Q: What does r²SCAN, harmonic give for CsIr2Si2 [I4/mmm]?
A: The lowest Γ-point optical phonon frequency (r2SCAN, negative if imaginary) is 59 cm^-1, the r2SCAN maximum zone-center phonon frequency without the nonanalytic correction is 372 cm^-1, the lowest wavenumber of the cell-doubling phonons calculated with r2SCAN (negative if imaginary) is 29 cm^-1, the r²SCAN minimum phonon frequency (negative if imaginary, otherwise set to 0) is 0 cm^-1, the ω_max (r2SCAN) is 425 cm^-1 and the average phonon frequency (r2SCAN) is 198 cm^-1.

Q: What does r²SCAN+rVV10, harmonic give for K2Au2ZrTe4 [C222]?
A: The lowest Γ-point optical phonon frequency (r2SCAN, negative if imaginary) is 17 cm^-1, the r2SCAN maximum zone-center phonon frequency without the nonanalytic correction is 229 cm^-1, the lowest wavenumber of the cell-doubling phonons calculated with r2SCAN (negative if imaginary) is 11 cm^-1, the r²SCAN minimum phonon frequency (negative if imaginary, otherwise set to 0) is 0 cm^-1, the ω_max (r2SCAN) is 235 cm^-1 and the average phonon frequency (r2SCAN) is 98 cm^-1.

Q: What does r²SCAN+rVV10, harmonic give for Ba3MgS3Cl2 [P63/mcm]?
A: The lowest Γ-point optical phonon frequency (r2SCAN, negative if imaginary) is 33 cm^-1, the r2SCAN maximum zone-center phonon frequency without the nonanalytic correction is 280 cm^-1, the lowest wavenumber of the cell-doubling phonons calculated with r2SCAN (negative if imaginary) is 32 cm^-1, the r²SCAN minimum phonon frequency (negative if imaginary, otherwise set to 0) is 0 cm^-1, the ω_max (r2SCAN) is 327 cm^-1 and the average phonon frequency (r2SCAN) is 152 cm^-1.